Calculated properties

When the reaction O-SiH2(NMe2)* + NH3 → O-SiH2(NH2)* + HNMe2 (co-reactant's ligand exchange; following O-H* + SiH2(NMe2)2 → O-SiH2(NMe2)* + HNMe2; the grafted Si is bonded to one O of the surface) on α-cristobalite SiO2(101) with a single-silanol density of 4.9 nm⁻² (1.63 nm² cell) is calculated with transition-state theory on r2SCAN+rVV10 (remark: this method missed its lab check on barriers; a higher saddle may lie on the way), the log_10 k(300 °C) for barrier crossing by the adsorbed reactant (k in s⁻¹) is 4.2 and the log_10 k(400 °C) for barrier crossing by the adsorbed reactant (k in s⁻¹) is 5.1.
We ran transition-state theory on HSE06-D3(BJ)//r2SCAN+rVV10 on the reaction SiH2Cl* → SiHCl* + H* (decomposition of an adsorbed fragment; the group's H moves to a surface Ge atom that is bonded to its site, and its Si atom bonds to a surface Ge atom that is bonded to its site) at neighbouring atoms of two dimers in one row (Ge-SiH2Cl and Ge-Cl) on (001)-(2×1) surface of Ge, clean away from the reaction site (2.56 nm² cell) (remark: r2SCAN+rVV10 missed its lab check on barriers; a state with two lone dangling bonds may have a lower, spin-polarized form; the reference surface relaxed to a lower form) and found that its log10[k(300 °C)/s⁻¹] is 6.3, its log10[k(400 °C)/s⁻¹] is 7.2 and its log10[k(500 °C)/s⁻¹] is 7.9.
We ran transition-state theory on RPBE//r2SCAN+rVV10 on the reaction P (second layer) + Ge (top layer) → P (top layer) + Ge (second layer) (direct exchange between the top two layers; the two bonded atoms swap places directly, with no adatom or vacancy to help) on clean Ge(001)-(2×1) surface (2.56 nm² cell) (remark: not checked against measurements; its electronic state is in doubt; the reference surface relaxed to a lower form; this method's largest rise lies between other states) and found that its log10[k(300 °C)/s⁻¹] is 2.1, its log10[k(400 °C)/s⁻¹] is 3.8 and its log10[k(500 °C)/s⁻¹] is 5.0.
When the etch step (*N)2(*NH)SiH + HF(g) + HF(g) → (*N)(*NH)SiHF + *NH + HF(g) (HF breaking the Si-N back bond (to *N), with a second HF as the proton's relay) on β-Si3N4 (0001) slab, Si-H coverage 6.0 nm⁻² and NH coverage 6.0 nm⁻² (1.50 nm² cell) is calculated with transition-state theory on HSE06-D3(BJ)//r2SCAN+rVV10 with a CCSD(T) cluster correction (remark: r2SCAN+rVV10 missed its lab check on barriers), the log10 of the forward rate constant (s⁻¹) at 25 °C, starting from the adsorbed reactant is -3.8, the log10 of the forward rate constant (s⁻¹) at 250 °C, starting from the adsorbed reactant is 3.0 and the log10 of the forward rate constant (s⁻¹) at 600 °C, starting from the adsorbed reactant is 6.6.
We ran transition-state theory on rev-vdW-DF2//r2SCAN+rVV10 on the etch step *RuF2 + *F → RuF3(g) (the Ru is an adatom, and takes F from the terrace) on Ru(10-10) with a terrace F coverage of 4.4 nm⁻² (0.92 nm² cell) (remark: not checked against measurements; its electronic state is in doubt; r2SCAN+rVV10's magnetism here may be an artefact; the products lie above the transition state) and found that its lg(k/s⁻¹) for passage over the barrier at 25 °C is 11.3, its lg(k/s⁻¹) for passage over the barrier at 250 °C is 12.0 and its lg(k/s⁻¹) for passage over the barrier at 600 °C is 12.3.
We ran transition-state theory on RPBE//r2SCAN+rVV10 on the reaction CH3* + H* → CH4(g) (recombinative desorption) at two bonded surface atoms (Ga-CH3 and N-H) on otherwise adsorbate-free Al0.5Ga0.5N(10-10) surface (1.27 nm² cell) (remark: r2SCAN+rVV10 missed its lab check on barriers; one random arrangement of the alloy) and found that its log10[k(700 °C)/s⁻¹] is 1.6, its log10[k(900 °C)/s⁻¹] is 3.6 and its log10[k(1100 °C)/s⁻¹] is 5.0.
We ran transition-state theory on rev-vdW-DF2//r2SCAN+rVV10 on the reaction O-H* + Ta(OEt)5 → O-Ta(OEt)4* + EtOH (first ligand exchange) on hydroxylated α-Al2O3(0001), with 15.3 bridging OH per nm² (1.37 nm² cell) (remark: r2SCAN+rVV10 missed its lab check on barriers; crowded by its periodic images; the products lie above the transition state) and found that its log_10 k(100 °C) for barrier crossing by the adsorbed reactant (k in s⁻¹) is 7.8, its log_10 k(200 °C) for barrier crossing by the adsorbed reactant (k in s⁻¹) is 8.8, its log_10 k(300 °C) for barrier crossing by the adsorbed reactant (k in s⁻¹) is 9.5 and its log_10 k(400 °C) for barrier crossing by the adsorbed reactant (k in s⁻¹) is 10.0.
We ran transition-state theory on rev-vdW-DF2//r2SCAN+rVV10 on the ligand transfer F* + BCl3 → Cl* + BFCl2, which hands Cl to a top In atom (originally bonded to 3 O and 3 F) on fluorinated (111) surface of cubic bixbyite In2O3, 3.4 F atoms/nm² (1.78 nm² cell) (remark: r2SCAN+rVV10 missed its lab check on barriers; a higher saddle may lie on the way; a lower path may exist; the barrier may be largely the molecule's release from another site; the reagent may bind far more strongly at the surface's O) and found that its base-10 logarithm of the forward rate constant in s⁻¹ at 150 °C, with the adsorbed state as the initial state is -2.9, its base-10 logarithm of the forward rate constant in s⁻¹ at 250 °C, with the adsorbed state as the initial state is 0.2 and its base-10 logarithm of the forward rate constant in s⁻¹ at 350 °C, with the adsorbed state as the initial state is 2.3.
When the reaction AsH2C(CH3)3(g) → AsHC(CH3)3* + H* (dissociative adsorption) at the two atoms of one dimer (bare As and bare As) on clean GaAs(001)-c(4×4)β (the dimer is the middle one of its block, 1.28 nm² cell) is calculated with transition-state theory on HSE06-D3(BJ)//r2SCAN+rVV10 (remark: r2SCAN+rVV10 missed its lab check on barriers), the base-10 logarithm of the rate constant (s⁻¹) at 400 °C, with the adsorbed state as the initial state is -0.1, the base-10 logarithm of the rate constant (s⁻¹) at 550 °C, with the adsorbed state as the initial state is 2.3 and the base-10 logarithm of the rate constant (s⁻¹) at 700 °C, with the adsorbed state as the initial state is 3.9.
When the reaction AsH* → As* + H* (decomposition of an adsorbed fragment; the group's H moves to a surface Si atom that is two bonds from its site) bridging the two atoms of one dimer (Si and Si) on otherwise clean Si0.5Ge0.5(001)-2×1, strained to the lattice of Si (−2.0%) (2.36 nm² cell) is calculated with transition-state theory on RPBE//r2SCAN+rVV10 (remark: r2SCAN+rVV10 missed its lab check on barriers; one random arrangement of the alloy), the log10[k(400 °C)/s⁻¹] is 9.0, the log10[k(600 °C)/s⁻¹] is 9.9, the log10[k(800 °C)/s⁻¹] is 10.4 and the log10[k(1000 °C)/s⁻¹] is 10.8.
We ran transition-state theory on HSE06-D3(BJ)//r2SCAN+rVV10 on the etch step (*Si)2SiCl2 + Br(g) → (*Si)SiBrCl2 + *Si• (Br• breaking the Si-Si back bond; once the site has reacted with 1 Cl2) on (2×1) Si(100) with Cl on every dimer atom, one each (1.18 nm² cell) (remark: this method missed its lab check on barriers; includes the strain of a crowded layer; semilocal DFT tends to lower or remove radicals' barriers; the path was followed in a higher electronic state) and found that its base-10 logarithm of the forward rate constant in s⁻¹ at 25 °C, with the adsorbed state as the initial state is 8.9, its base-10 logarithm of the forward rate constant in s⁻¹ at 250 °C, with the adsorbed state as the initial state is 10.3 and its base-10 logarithm of the forward rate constant in s⁻¹ at 600 °C, with the adsorbed state as the initial state is 11.0.
We ran transition-state theory on HSE06-D3(BJ)//r2SCAN+rVV10 on the reaction Mg(C5H5)2(g) + H* → MgC5H5* + C5H6(g) (exchange with a surface group; the molecule's C atom bonds to the surface group's H atom, and the rest of the molecule stays on the surface) at a surface P atom on GaP(001)-2×2:H (one H on each dimer, 1.18 nm² cell) (remark: not checked against measurements; the products lie above the transition state) and found that its base-10 logarithm of the rate constant (s⁻¹) at 400 °C, with the adsorbed state as the initial state is 7.9, its base-10 logarithm of the rate constant (s⁻¹) at 550 °C, with the adsorbed state as the initial state is 8.8 and its base-10 logarithm of the rate constant (s⁻¹) at 700 °C, with the adsorbed state as the initial state is 9.5.